Calculated properties

Task: estimate the DFT-PBEsol result for the (010) surface of GeSc2SeTe3 (Imm2) (11.6 Å film).
Answer: surface energy γ 0.3 J/m^2

Task: estimate the DFT-r2SCAN result for a neutral aluminum vacancy defect (site 1 of 4) in Al4 Ta1 Ti1 (No. 38) (36-atom host supercell).
Answer: DOS near EF (about ±0.4 eV) 0.402 states/eV per atom

Task: estimate the PET-OMat-S (machine-learned potential) result for N3 P1 Y4 (No. 221).
Answer: atomic volume 17 Å³/atom

Task: estimate the r2SCAN+rVV10 result for a sheet of CoC2N2S2 (C2/m) (2 layers).
Answer: cleavage energy Ecl 0.3 J/m^2

Q: What does PBEsol+D3 give for the (110) surface of chalcopyrite CuInS2 (I-42d) (3.9 Å film) (remark: doubtful: it includes the strain energy of another functional's geometry)?
A: The surface energy γ is 0.6 J/m^2.

Task: estimate the RPBE result for Ge1 Pt6 Si3 (No. 12) (remark: doubtful: it includes the strain energy of another functional's geometry).
Answer: excess enthalpy over a mechanical mixture of Cmcm Pt3Ge2 and Cmcm Pt3Si2 -3.506 meV per atom

Q: What does optB88-vdW give for GeSb2S2Te2 (R3m)?
A: The atomic volume is 28 Å³/atom.

Task: estimate the DFT-r2SCAN result for As3 Cd4 Cs1 (No. 166).
Answer: cell parameter a 4.516 Å and c 38.50 Å

Q: What does MACE-MPA-0 (machine-learned potential) give for a neutral tantalum-on-niobium antisite defect in N2 Nb1 Ta1 (No. 187) (36-site supercell, all Δμ = 0 relative to the elemental phases)?
A: The E_form is -0.1 eV.

Q: What does DFT-PBEsol give for FeB-type manganese monoboride(001) (No. 62) (8.1 Å thick)?
A: The spin polarization around the Fermi energy is 31.45 % and the largest local spin magnetic moment μ_spin is 2.084 Bohr magnetons.

Task: estimate the DFT-PBEsol result for Ag1 Pt2 Zn1(110) (No. 123) (6.1 Å thick).
Answer: calculated bandgap energy 0.0 eV

Task: estimate the r2SCAN+rVV10 result for B31 nickel monosilicide(001) (11.0 Å thick).
Answer: DOS near EF (about ±0.2 eV) 0.347 states/eV per atom